Simulation summary

When the gas-phase dissociation Ru(EtCp)Me(CO)2 → Ru(EtCp)Me(CO) + CO is calculated with r2SCAN-D4//ωB97X-D3(BJ) (remark: not checked against measurements), the bond cleavage energy at 0 K is 2.34 eV.

When hafnium-doped wurtzite Zn$_{0.67}$Mg$_{0.33}$O (4.17% of the cation sites) with 4.17% compensating cation vacancies (fully relaxed Zn$_{28}$Mg$_{16}$Hf$_{2}$O$_{48}$ supercell, one special quasi-random structure) is calculated with r2SCAN (remark: not checked against measurements), the ε$_{11}$^S (static, ⊥ c) is 7.28 and the c-axis static dielectric constant, strain-clamped is 11.41.

When a random hcp Ru0.667Rh0.333 alloy is calculated with r2SCAN, the a-axis lattice parameter is 2.706 angstrom, the lattice constant c is 4.280 Å, the average bond length between rhodium atoms is 2.691 angstrom, the Rh-Ru bond length (average) is 2.683 angstrom and the average bond length between ruthenium atoms is 2.669 angstrom.

We ran PBEsol ΔSCF on r2SCAN geometries on tungsten on the indium site paired with the indium vacancy (WIn–VIn) in bixbyite indium sesquioxide (charge 0, on the In site with 6 O at 2.18 Å and the In site with 6 O at 2.13 to 2.23 Å, atom: O with 1 W at 1.81 Å and 2 In at 2.25 to 2.48 Å, 1.8 Å from the defect) (remark: such values missed their lab check) and found that its E$_{B}$(O 1s) − E$_{B}$(O 1s, perfect crystal) is 0.81 eV.

When a Ta atom (in C8H24N4Ta; bonded to 4 N, and to Mo of the surface) of the adsorbed product of the step Ta(NMe2)5 → Ta(NMe2)4* + NMe2* on clean Mo(110) (adsorbed at an areal density of 0.89/nm²) is calculated with r2SCAN ΔSCF on r2SCAN+rVV10 geometries (remark: not checked against measurements; the product may have lower forms; less sure for a transition metal in a compound), the core-level Ta 4f7/2 binding-energy shift (relative to Ta bonded to 5 N in gaseous Ta(NMe2)5, after adding the adsorbate-free surface's work function) is -0.84 eV, the initial-state part of the Ta 4f7/2 shift (relative to Ta bonded to 5 N in gaseous Ta(NMe2)5, after adding the adsorbate-free surface's work function) is 1.69 eV and the final-state (screening) part of the Ta 4f7/2 shift (relative to Ta bonded to 5 N in gaseous Ta(NMe2)5, after adding the adsorbate-free surface's work function) is -2.53 eV.

We ran HSE06//r2SCAN+rVV10 on initially bare amorphous InGaZnO4, after replacing 0.9 O per nm² by 2 F each (1.16 nm² cell) (remark: one patch of a glass that a learned potential made) and found that its HOMO level of the slab's upper half relative to vacuum is -7.72 eV and its E$_{LUMO}$ − E$_{vac}$ for the upper half of the slab is -4.60 eV.

We ran CCSD(T)//PBE0-D3(BJ) on the gas-phase reaction InCl2(NiPr2) → InCl2 + NiPr2 (remark: not checked against measurements) and found that its BDE at 298 K is 243.4 kJ/mol.

When the oxygen interstitial ($\mathrm{O_{i}}$) in orthorhombic tritantalum pentanitride (each chemical potential set to the energy per atom of the pure element) is calculated with r2SCAN with HSE06 band edges (remark: a lower state may be missing; not checked against measurements), the defect formation energy at mid-gap is -0.72 eV and the equilibrium charge state for a mid-gap Fermi level is 0.00 e.

We ran ωB97M-V//ωB97X-D3(BJ) on the gas-phase dissociative electron attachment e⁻ + HfCl3(acac) → HfCl2(acac) + Cl⁻ (acac: acetylacetonato) (remark: not checked against measurements) and found that its thermodynamic threshold (T = 0 K) is 0.83 eV.

When single-layer CuInP$_{2}$S$_{6}$ with the CuInP$_{2}$S$_{6}$ structure (relaxed from a polar start, dipole pointing up) is calculated with LDA (remark: not checked against measurements; another form is lower than the polar one), the valence band edge referenced to the upper vacuum level is -5.982 eV and the vacuum-aligned CBM (top-side vacuum reference) is -4.233 eV.

We ran harmonic transition-state theory on optB88-vdW//rev-vdW-DF2 on the decomposition of surface-bound CHCHCHCO to surface-bound CHCHCHC and oxygen adatom on Cu(111) (remark: the same calculation in rev-vdW-DF2 missed its lab check on barriers) and found that its base-10 logarithm of the forward reaction rate constant in s⁻¹ at 200 °C is -2.8, its base-10 logarithm of the forward reaction rate constant in s⁻¹ at 300 °C is -0.1, its base-10 logarithm of the forward reaction rate constant in s⁻¹ at 400 °C is 1.9 and its log10(k$_{rev}$/s⁻¹) at 300 °C, per site at unit coverages is 5.9.

When the CH$_{3}$CCH adsorbate on the N/Ti-terminated TiN(100) facet is calculated with rev-vdW-DF2 (remark: this method missed its lab check), the energy of adsorption (negative = exothermic) is -0.63 eV and the formation energy ΔE$_{f}$ with respect to gaseous CH$_{4}$ and H$_{2}$ is 4.21 eV.

We ran LDA on rutile-type TiO$_{2}$ with 1 substitutional Al on the Ti sublattice and 1 interstitial H per 8-formula-unit cell (minimum-energy arrangement among those tried, (110) film, biaxial in-plane strain = -2%, P1, ideal rutile coordinate system with a ≤ b, monodomain, strain clamped, T = 0 K) (remark: the same calculation in r2SCAN+rVV10 missed its lab check; the cell is polar, so this may be a frozen ferroelectric's response; undoped rutile TiO2 comes out much too soft) and found that its minimum principal static relative permittivity is 40.8, its principal static dielectric constant ε$_{2}$ (ε$_{1}$ ≤ ε$_{2}$ ≤ ε$_{3}$) is 50.6 and its largest principal component of the total (electronic + ionic) static dielectric tensor is 77.4.

When Mn-doped tetragonal (P42/nmc) Hf$_{0.5}$Zr$_{0.5}$O$_{2}$ with Mn on 6.25% of cation sites and compensating vacancies on 3.12% of O sites (fully relaxed Hf$_{15}$Zr$_{15}$Mn$_{2}$O$_{62}$ supercell, one special quasi-random structure) is calculated with r2SCAN+rVV10 (remark: this method missed its lab check), the ε$_{r}$^S (static, mean) is 41.1, the lowest principal static κ at fixed strain is 20.3, the intermediate principal static dielectric constant at constant strain is 41.5 and the largest principal low-frequency dielectric constant, clamped (fixed strain) is 61.5.

We ran r2SCAN ΔSCF on fluorine on the oxygen site paired with zinc on the tin site (FO–ZnSn) in rutile tin(IV) oxide (charge -1, atom: Zn with 5 O at 1.99 to 2.11 Å and 1 F at 2.37 Å, part of the defect) (remark: such values missed their lab check, which had only other elements) and found that its Zn 2p BE shift referenced to the zinc-on-tin defect with charge -2 is 0.70 eV, its initial-state contribution to the Zn 2p core-level shift relative to substitutional Zn on the Sn site in charge state -2 is 0.71 eV and its final-state relaxation contribution to the Zn 2p BE shift (reference: Zn on the Sn sublattice at charge -2) is -0.01 eV.

We ran ωB97M-V//r2SCAN+rVV10 on the reaction O-H* + Ru(EtCp)(dmpd) → O-Ru(EtCp)* + Hdmpd (Ru(EtCp)(dmpd) = (2,4-dimethylpentadienyl)(ethylcyclopentadienyl)ruthenium) at a full inhibitor layer of acetic acid (bound by AcOH + OH* → C2H3O2* + H2O; 3.4 per nm²) on a-SiO$_{2}$ with a surface OH coverage of 4.1 per nm² (lateral cell area: 1.45 nm²) (remark: not checked against measurements; crowded by its periodic images; from a constrained structure, not a true saddle; one patch of a glass that a learned potential made; the slab has a lower form) and found that its transition-state energy relative to the adsorbed state is 1.88 eV.

When one impact of a neutral 15 eV He atom on clean W(100) (normally incident, aimed 0.53 Å from a top-layer W atom and 1.73 Å from one 1.5 Å deep, substrate temperature 0 K, depths relative to the highest substrate atom, negative above it) is calculated with r2SCAN molecular dynamics (remark: one trajectory, not a mean), the projectile–nearest-atom separation at 0.5 fs is 3.51 angstrom, the projectile–nearest-atom separation at 2.9 fs is 2.87 angstrom, the projectile–nearest-atom separation at 5.3 fs is 2.24 angstrom, the projectile–nearest-atom separation at 7.8 fs is 1.61 angstrom, the projectile–nearest-atom separation at 10.5 fs is 1.14 angstrom and the projectile–nearest-atom separation at 11.5 fs is 1.17 angstrom.

When the gas-phase dissociative ionization e⁻ + AlCl(NEt2) → AlCl + NEt2⁺ (rearranged) + 2 e⁻ is calculated with CCSD(T)//ωB97X-D3(BJ) (remark: not checked against measurements), the thermodynamic threshold (T = 0 K) is 7.00 eV.

We ran B2GP-PLYP-D3(BJ)//ωB97X-D3(BJ) on the gas-phase dissociative ionization e⁻ + GeCl2(SMe2) → GeCl(SMe2) + Cl⁺ + 2 e⁻ (remark: not checked against measurements) and found that its thermodynamic threshold (T = 0 K) is 16.89 eV.

We ran r2SCAN ΔSCF on r2SCAN+rVV10 geometries on a surface Ru atom (bonded to 9 Ru, and to N of the adsorbate; 0.2 Å above the adsorbate-free surface's top heavy atom; one of 3 alike) beside intact adsorbed ZrCp(NMe2)3 on clean Ru(0001) (adsorbed at an areal density of 0.99/nm²) (remark: its lab check passed, but had no case like this) and found that its Ru 3d5/2 core-level binding energy relative to E$_{F}$ (calibrated against one experimental peak) is 279.80 eV, its Ru 3d5/2 CLS relative to the substrate component is -0.20 eV, its Ru 3d5/2 BE shift from the substrate line (initial-state part only) is -0.20 eV and its ΔBE_final(Ru 3d5/2) vs. substrate peak is 0.00 eV.

We ran r2SCAN on monoclinic (P21/c) Hf0.5Zr0.5O2 with Se on 3.12% of the anion sites (stress-free, one quasi-random Hf16Zr16O62Se2 cell) and found that its ε$_{r}$^S (static, mean) is 20.7, its lowest principal static κ at fixed strain is 16.8, its intermediate principal static dielectric constant at constant strain is 22.1 and its largest principal low-frequency dielectric constant, clamped (fixed strain) is 23.2.

We ran ωB97M-V//ωB97X-D3(BJ) on gaseous CuCl(SMe2) (name: chloro(dimethyl sulfide)copper) and found that its energy change on structural relaxation of the cation after vertical ionization is -0.11 eV.

When Sr-doped tetragonal (P42/nmc) ZrO$_{2}$ with Sr on 6.25% of cation sites and compensating vacancies on 3.12% of O sites (Zr$_{30}$Sr$_{2}$O$_{62}$ SQS supercell, one configuration, matched to the polar phase's (111) plane at -2% biaxial strain, own lowest-energy orientation) is calculated with r2SCAN (remark: not checked against measurements; the tetragonal cell is distorted, and is tetragonal only on average), the minimum pseudocubic lattice parameter is 5.133 angstrom, the pseudocubic lattice parameter b$_{pc}$, with a$_{pc}$ ≤ b$_{pc}$ ≤ c$_{pc}$ is 5.145 angstrom and the longest pseudocubic axis is 5.206 angstrom.

We ran PBEsol on polar orthorhombic (Pca21) HfO2 with In on 12.5% of the cation sites and Ta on 12.5% of the cation sites (stress-free, one quasi-random Hf24In4Ta4O64 cell, single domain, axis 1 the long one and 3 along the polarization as counted from fluorite) (remark: not checked against measurements) and found that its C11 is 337 GPa, its C22 is 379 GPa, its C33 is 368 GPa, its C23 is 128 GPa, its C13 is 100 GPa and its C12 is 136 GPa.